{"formula": "TcWNa₂O₆", "sg": "P2₁/c", "xc": "r2SCAN+U", "shear modulus [GPa]": 99, "Young's modulus [GPa]": 241}
{"formula": "V₃Se₅", "sg": "P2₁/m", "xc": "r2SCAN+rVV10", "density [g/cm³]": 5.55, "energy above competing phases [meV/atom]": 62, "cohesive energy [eV/atom]": 4.44}
{"formula": "BiIn", "sg": "Pnnm", "xc": "r2SCAN+rVV10", "density [g/cm³]": 7.52, "cohesive energy [eV/atom]": 2.60, "states at Fermi level [per eV per atom]": 0.058}
{"formula": "LaBN₂", "sg": "P1̄", "xc": "r2SCAN+rVV10", "shear modulus [GPa]": 63, "Young's modulus [GPa]": 163}
{"formula": "ZrAu₂PtO₅", "sg": "Pm", "xc": "r²SCAN", "volume [Å³ per atom]": 13}
{"formula": "MnGeBO₅", "sg": "Pnnm", "xc": "r2SCAN+U", "largest atomic moment [μB]": 3.20, "magnetisation [T]": 0.00, "lead of parallel spins over the best other order [meV per magnetic atom]": -31}
{"formula": "B2O3", "sg": "P61", "xc": "r2SCANh", "net magnetic moment [μB per atom]": 0.0}
{"formula": "CO₂", "sg": "C2", "xc": "HSE06", "theoretical least direct gap [eV]": 6.67}